crystal & symmetry & case & method & remark & result \\
\hline
α-quartz SiO2 & P3221 & vacancy of O, charge +1, spin 1/2, about C1 symmetry, nucleus: O with 2 Si at 1.61 Å, 3.58 Å from the atom with the most spin & PBEsol on HSE06 geometries & this charge is never the stable one & isotropic hyperfine parameter a for ¹⁷O -3.75 MHz; anisotropic ¹⁷O hyperfine coupling constant b (A∥ = a + 2b) -0.66 MHz; ¹⁷O quadrupole coupling constant -5.15 MHz; N↑ − N↓ in the atom's Voronoi cell 0.011 electrons \\
monoclinic hafnium(IV) oxide & - & Ta_i defect, charge +2, spin 1/2, about C1 symmetry, nucleus: O with 4 Hf at 2.13 to 2.25 Å, 3.37 Å from the atom with the most spin & r2SCAN on HSE06 geometries & in a test radical the isotropic part was over 25% off the all-electron value & isotropic hyperfine parameter a for ¹⁷O -13.0 MHz; anisotropic ¹⁷O hyperfine coupling constant b (A∥ = a + 2b) -2.86 MHz \\